According to DFT-HSE06, the Co(Hf) defect in ordered Hf0.5Zr0.5O2 (Pc) (polar orthorhombic phase, Hf and Zr in alternate (001) planes, charge -3, spin 1, about C1 symmetry, nucleus: O with 1 Hf at 1.98 Å, 1 Zr at 2.04 Å and 1 Co at 2.09 Å, 2.09 Å from the atom with the most spin) has a p-orbital spin population in the atom's PAW sphere of 0.009 electrons.
At the DFT-HSE06 level, an Al(B)-V(N) pair in hexagonal BN (at the measured lattice, charge 0, spin 1/2, about C2 symmetry, nucleus: N with 3 B at 1.43 to 1.47 Å, 1.43 Å from the atom with the most spin, mean of 2 alike) shows a p-orbital spin population in the atom's PAW sphere of 0.018 electrons.
At the DFT-HSE06 level, C on O's site next to Y on Al's site in α-Al2O3 (R-3c) (charge +3, spin 1/2, about C1 symmetry, nucleus: O with 1 C at 1.41 Å, 2 Al at 1.91 to 2.11 Å and 1 Y at 2.39 Å, 1.41 Å from the atom with the most spin) shows a p-orbital spin population in the atom's PAW sphere of 0.045 electrons.
At the DFT-HSE06 level, a S(O)-Sn(Si) pair in low quartz (SiO2) (charge +3, spin 1/2, about C1 symmetry, nucleus: O with 2 Si at 1.61 to 1.62 Å, 2.97 Å from the atom with the most spin) shows a p-orbital spin population in the atom's PAW sphere of 0.017 electrons.
At the DFT-HSE06 level, a Be(Al)-Si(Al) pair in wurtzite AlN (charge +1, spin 1/2, about Cs symmetry, nucleus: N with 4 Al at 1.89 to 1.90 Å, 2.89 Å from the atom with the most spin, mean of 2 alike) shows a p-orbital spin population in the atom's PAW sphere of 0.032 electrons.
According to DFT-HSE06, a N(O)-Na(Mg) pair in MgO (Fm-3m) (charge -1, spin 1/2, about C4v symmetry, nucleus: O with 6 Mg at 2.09 to 2.14 Å, 2.94 Å from the atom with the most spin, mean of 4 alike) has a p-orbital spin population in the atom's PAW sphere of 0.014 electrons.
According to DFT-HSE06, a N(O)-H(i) pair in bixbyite Y2O3 (charge +1, spin 1/2, about C1 symmetry, nucleus: O with 4 Y at 2.30 to 2.34 Å, 2.72 Å from the atom with the most spin) (remark: this charge is never the stable one) has a p-orbital spin population in the atom's PAW sphere of 0.103 electrons.
According to DFT-HSE06, Al on Ge's site next to Al on Ge's site in rutile GeO2 (P42/mnm) (charge -1, spin 1/2, about Cs symmetry, nucleus: O with 2 Ge at 1.85 to 1.88 Å and 1 Al at 1.88 Å, 2.65 Å from the atom with the most spin, mean of 2 alike) has a p-orbital spin population in the atom's PAW sphere of 0.021 electrons.
According to DFT-HSE06, a Ca(Ga)-Zr(Ga) pair in beta-Ga2O3 (C2/m) (charge +1, spin 1/2, on the Ga site with 6 O at a mean 2.00 Å and the Ga site with 6 O at a mean 2.00 Å, about C1 symmetry, nucleus: O with 2 Ga at 1.91 to 2.07 Å and 1 Ca at 2.29 Å, with the most spin) has a p-orbital spin population in the atom's PAW sphere of 0.673 electrons.
According to DFT-HSE06, a C(O)-Mg(Hf) pair in ferroelectric orthorhombic HfO2 (charge +1, spin 1/2, on the O site with 3 Hf at a mean 2.10 Å, about C1 symmetry, nucleus: O with 1 Mg at 2.03 Å and 3 Hf at 2.14 to 2.22 Å, 3.21 Å from the atom with the most spin) (remark: the electron may be partly the host's own) has a p-orbital spin population in the atom's PAW sphere of 0.009 electrons.
According to DFT-HSE06, a B(Si)-P(Si) pair in HfSiO4 (I41/amd) (charge +1, spin 1/2, about Cs symmetry, nucleus: O with 1 B at 1.46 Å and 2 Hf at 2.15 to 2.20 Å, 2.5 Å from the atom with the most spin, mean of 2 alike) has a p-orbital spin population in the atom's PAW sphere of 0.038 electrons.
According to DFT-HSE06, Ge on Si's site next to P on Si's site in β-Si3N4 (P63/m) (charge 0, spin 1/2, about C1 symmetry, nucleus: N with 2 Si at 1.70 to 1.71 Å and 1 Ge at 1.86 Å, 1.86 Å from the atom with the most spin) (remark: this charge is never the stable one) has a p-orbital spin population in the atom's PAW sphere of 0.014 electrons.
At the DFT-HSE06 level, a Be(C)-V(C) pair in cubic diamond (C) (charge -3, spin 1/2, about Cs symmetry, nucleus: Be with 3 C at 1.78 to 1.82 Å, part of the defect, 2.2 Å from the atom with the most spin) shows a p-orbital spin population in the atom's PAW sphere of -0.016 electrons.
According to DFT-HSE06, a Zn(Ga)-F(i) pair in hexagonal GaN (charge -1, spin 1/2, about Cs symmetry, nucleus: N with 3 Ga at 1.89 to 1.94 Å, with the most spin) has a p-orbital spin population in the atom's PAW sphere of 0.540 electrons.
According to DFT-HSE06, a Ge(Zr)-O(i) pair in monoclinic ZrO2 (charge +1, spin 1/2, about C1 symmetry, nucleus: O with 1 Ge at 1.86 Å and 2 Zr at 2.08 to 2.19 Å, 3.33 Å from the atom with the most spin) has a p-orbital spin population in the atom's PAW sphere of 0.034 electrons.
At the DFT-HSE06 level, an Y(Zr)-V(O) pair in zircon (ZrSiO4) (charge 0, spin 1/2, about Cs symmetry, nucleus: O with 1 Si at 1.61 Å and 2 Zr at 2.23 to 2.25 Å, 1.61 Å from the atom with the most spin) (remark: this charge is never the stable one) shows a p-orbital spin population in the atom's PAW sphere of 0.063 electrons.
At the DFT-HSE06 level, the Os(Ga) defect in InGaZnO4 (P2/m) (Ga and Zn ordered in rows, charge 0, spin 3/2, about Cs symmetry, nucleus: O with 1 Ga at 1.84 Å, 1 Os at 1.96 Å and 1 Zn at 2.03 Å, 1.96 Å from the atom with the most spin, mean of 2 alike) shows a p-orbital spin population in the atom's PAW sphere of 0.099 electrons.
At the DFT-HSE06 level, a Ga(In)-N(O) pair in bixbyite In2O3 (charge +3, spin 1, on the In site with 6 O at a mean 2.19 Å, about C1 symmetry, nucleus: O with 1 N at 1.25 Å and 2 In at 2.44 to 2.48 Å, 1.25 Å from the atom with the most spin) (remark: the ground state is unsure) shows a p-orbital spin population in the atom's PAW sphere of 0.496 electrons.